DFT results

BLYP run on ReVS4, free-standing 2D crystal finished: hole mass (harmonic mean over directions) = 2.936 m_e
rev-vdW-DF2 run on MoVSn2Se8 (space group P2/m), at 2 GPa finished: volume = 22.3 Å³/atom
PBE+D3(BJ) run on ReMoS4 (space group P-3m1, trigonal), pressure: 1 GPa finished: density of states within about 0.4 eV of the Fermi level = 0.445 states/eV per atom
GGA-PBEsol run on Hf2LaNaO6 (space group I-42m, tetragonal), ε_[001] = +1%, uniaxial finished: volume = 13.1 Å³/atom
PBE+D3(BJ) run on GaIn3Se3S (space group P3m1, trigonal), biaxially strained by +2% in the (0001) plane finished: strain normal to the (0001) plane = -1.302 %
GGA-PBE run on Co2ZrSi2 (space group I4/mmm) finished: density of states within about 0.2 eV of the Fermi level = 0.525 states/eV per atom
GGA-PBEsol run on rocksalt BiY (space group Fm-3m, cubic) finished: elastic constant C44 = 19.64 GPa, Poisson's ratio (Hill average) = 0.269, longitudinal speed of sound in a polycrystal = 3.554 km/s, transverse speed of sound in a polycrystal = 1.998 km/s, elastic Debye temperature = 212.2 K
GGA-PBE run on SnPb4Te5 (space group I4/mmm, tetragonal) finished: volume = 35.0 Å³/atom
DFT-LDA run on Zn2HgS2Se (space group P3m1, trigonal) finished: lowest optical phonon at the zone centre (negative if imaginary) = 32.39 cm⁻¹
revTPSS run on AlIn2Sb3 (space group Cm, monoclinic) (remark: doubtful: it includes the strain energy of another functional's geometry) finished: energy relative to the Cm order with 44% unlike pairs = -5.702 meV/atom
rev-vdW-DF2 run on Au3AgC8 (space group Amm2, orthorhombic) finished: formation energy = 2.23 eV/atom
GFN1-xTB (tight binding) run on zincblende GaN (space group F-43m, cubic), +2.4% (001) biaxial strain, out-of-plane dimension fixed finished: energy relative to the unstrained cell = 9.674 meV/atom, mean in-plane stress, positive in tension = 4.711 GPa
rSCAN run on ReSeTe (space group P-6m2) finished: calculated band gap = 0.00 eV
DFT-LDA run on SnGeO2 (space group Cmc2_1, orthorhombic), pressure: 1 GPa finished: volume = 14.9 Å³/atom
GGA-PBEsol run on InTaScC (space group P6_3mc, hexagonal), biaxially strained by +0.8% in the (0001) plane finished: density of states within about 0.2 eV of the Fermi level = 0.276 states/eV per atom, energy relative to the unstrained cell = 1.875 meV/atom, mean in-plane stress, positive in tension = 2.564 GPa
r²SCAN run on CdIr4 (space group R-3m, rhombohedral), biaxially strained by -1.5% in the (0001) plane finished: density of states within about 0.2 eV of the Fermi level = 0.870 states/eV per atom, energy relative to the unstrained cell = 14.12 meV/atom, mean in-plane stress, positive in tension = -10.23 GPa
PBE+U run on CrReO3F2 (space group P2_1/m, monoclinic) finished: volume = 13.9 Å³/atom
r²SCAN run on PtCuAl (space group I4mm) finished: density of states within about 0.2 eV of the Fermi level = 0.334 states/eV per atom, mean Fermi velocity = 9.112 10⁵ m/s
GGA-PBE run on GaAsP2, free-standing 2D crystal, uniaxial strain of +1.5% parallel to the shortest primitive vector, no Poisson relaxation finished: energy relative to the unstrained cell = 1.624 meV/atom, uniaxial stress, positive in tension = 1.108 N/m
rSCAN run on SbB2N3 (space group P3m1) finished: density of states within about 0.4 eV of the Fermi level = 0.089 states/eV per atom
PET-MAD-S 1.6 (machine-learned potential) run on InGa2AlP4 (space group Cm), +2% biaxial strain in the (010) plane, other dimensions held finished: energy relative to the unstrained cell = 9.459 meV/atom, mean in-plane stress, positive in tension = 3.376 GPa
r²SCAN run on GeSiO4 (space group Cmmm, orthorhombic), +3% strain along [100], no Poisson relaxation finished: hole mass (harmonic mean over directions) = 1.314 m_e, uniaxial stress, positive in tension = 15.59 GPa
r²SCAN run on HfSnSe4, sheet finished: density of states within about 0.2 eV of the Fermi level = 0.148 states/eV per atom
GGA-PBEsol run on NiCs2O2 (space group I4/mmm, tetragonal), same cell size and shape as Rb2NiO2 finished: shear modulus (Hill average) = 11.66 GPa, Young's modulus (Hill average) = 32.50 GPa, elastic constant C11 = 58.04 GPa, elastic constant C12 = 50.36 GPa, elastic constant C13 = 38.45 GPa, elastic constant C33 = 92.19 GPa